First-principles data

When NbMo2AlC2 [P6_3/mmc, #194] is calculated with DFT (PBEsol), the C33 is 377.7 GPa, the C44 is 142.9 GPa, the Poisson's ratio (Voigt–Reuss–Hill average) is 0.248, the longitudinal wave speed c_L in a polycrystal is 7.569 km s⁻¹, the S-wave velocity of the polycrystalline material is 4.379 km s⁻¹ and the Debye temperature derived from elastic moduli is 624.4 K. When Cs2SI4 [I4/mmm, #139] is calculated with HISS, the C33 is 13.15 GPa, the C44 is 4.92 GPa, the Poisson's ratio (Voigt–Reuss–Hill average) is 0.261, the longitudinal wave speed c_L in a polycrystal is 1.821 km s⁻¹, the S-wave velocity of the polycrystalline material is 1.036 km s⁻¹ and the Debye temperature derived from elastic moduli is 91.91 K. When K3Au2Br [P4/mmm, #123] is calculated with DFT (PBEsol), the C33 is 31.95 GPa, the C44 is 10.19 GPa, the Poisson's ratio (Voigt–Reuss–Hill average) is 0.258, the longitudinal wave speed c_L in a polycrystal is 2.422 km s⁻¹, the S-wave velocity of the polycrystalline material is 1.382 km s⁻¹ and the Debye temperature derived from elastic moduli is 147.6 K. When ZrNbRuC [P6_3mc, #186] is calculated with DFT (PBEsol), the C33 is 405.6 GPa, the C44 is 59.32 GPa, the Poisson's ratio (Voigt–Reuss–Hill average) is 0.321, the longitudinal wave speed c_L in a polycrystal is 6.289 km s⁻¹, the S-wave velocity of the polycrystalline material is 3.231 km s⁻¹ and the Debye temperature derived from elastic moduli is 444.2 K. When PbGe3 [I-42d, #122] is calculated with HSE06 hybrid DFT, the C33 is 89.90 GPa, the C44 is 47.43 GPa, the Poisson's ratio (Voigt–Reuss–Hill average) is 0.219, the longitudinal wave speed c_L in a polycrystal is 4.006 km s⁻¹, the S-wave velocity of the polycrystalline material is 2.404 km s⁻¹ and the Debye temperature derived from elastic moduli is 264.1 K. When CaTaO3 [P4/mbm, #127] is calculated with N12, the C33 is 453.7 GPa, the C44 is 54.21 GPa, the highest Γ-point phonon frequency of the simulation cell is 688.6 cm⁻¹, the Poisson's ratio (Voigt–Reuss–Hill average) is 0.306, the longitudinal wave speed c_L in a polycrystal is 6.251 km s⁻¹ and the S-wave velocity of the polycrystalline material is 3.305 km s⁻¹. We ran DFT (PBEsol) on KAlS2 [I-42d, #122] and found that its C33 is 27.93 GPa, its C44 is 17.85 GPa, its Poisson's ratio (Voigt–Reuss–Hill average) is 0.345, its longitudinal wave speed c_L in a polycrystal is 4.682 km s⁻¹, its S-wave velocity of the polycrystalline material is 2.275 km s⁻¹ and its Debye temperature derived from elastic moduli is 261.6 K. We ran HSE06 hybrid DFT on MgCu5 [P6/mmm, #191] and found that its C33 is 194.1 GPa, its C44 is 32.98 GPa, its Poisson's ratio (Voigt–Reuss–Hill average) is 0.326, its longitudinal wave speed c_L in a polycrystal is 4.697 km s⁻¹, its S-wave velocity of the polycrystalline material is 2.387 km s⁻¹ and its Debye temperature derived from elastic moduli is 328.9 K.